When the point defect Co_Ti in anatase titanium dioxide (charge 0, spin 1/2, about C2v symmetry, nucleus: Co with 6 O at 1.77 to 1.92 Å, part of the defect and with the most spin) is calculated with DD-PBE0 on HSE06 geometries (remark: transition-metal guests' couplings missed their lab check; a lower, rearranged state exists; the orbital term is left out, and may be large), the A_iso(⁵⁹Co) is -119 MHz and the anisotropic ⁵⁹Co hyperfine parameter b (A∥ = a + 2b) is -170 MHz.
We ran DD-PBE0 on HSE06 geometries on the point defect Co_Hf in HZO (space group Pc) (polar orthorhombic phase, Hf and Zr in alternate (001) planes, charge 0, spin 5/2, about C1 symmetry, nucleus: Co with 6 O at 1.96 to 2.09 Å, part of the defect and with the most spin) (remark: transition-metal guests' couplings missed their lab check; a lower, rearranged state exists; the orbital term is left out, and may be large) and found that its A_iso(⁵⁹Co) is -140 MHz and its anisotropic ⁵⁹Co hyperfine parameter b (A∥ = a + 2b) is 34.2 MHz.
When the point defect Co_La in A-lanthanum oxide (charge -2, spin 1, about C1 symmetry, nucleus: Co with 3 O at 1.91 to 2.29 Å and 2 La at 3.08 to 3.10 Å, part of the defect and with the most spin) is calculated with r²SCAN on HSE06 geometries (remark: transition-metal guests' couplings missed their lab check; the orbital term is left out, and may be large; in a test radical the isotropic part was over 25% off the all-electron value), the A_iso(⁵⁹Co) is -82.1 MHz and the anisotropic ⁵⁹Co hyperfine parameter b (A∥ = a + 2b) is -24.1 MHz.
When the point defect Co_i in zinc-blende gallium arsenide (charge +1, spin 1, about Td symmetry, nucleus: Co with 4 Ga at 2.57 Å and 6 As at 2.83 Å, part of the defect and with the most spin) is calculated with DD-PBE0 on HSE06 geometries (remark: transition-metal guests' couplings missed their lab check; the orbital term is left out, and may be large), the A_iso(⁵⁹Co) is -119 MHz and the anisotropic ⁵⁹Co hyperfine parameter b (A∥ = a + 2b) is 0.00 MHz.
We ran HSE06 on the point defect Co_Si in sinoite (disilicon dinitride oxide) (charge -1, spin 2, about C1 symmetry, nucleus: Co with 1 O at 1.79 Å and 3 N at 1.88 Å, part of the defect and with the most spin) (remark: transition-metal guests' couplings missed their lab check; the orbital term is left out, and may be large) and found that its A_iso(⁵⁹Co) is -137 MHz and its anisotropic ⁵⁹Co hyperfine parameter b (A∥ = a + 2b) is 39.1 MHz.